Simulation summary

DFT-r2SCAN run on tetragonal CaRu₂C₂ [I4/mmm] finished: average volume per atom = 14 Å³ per atom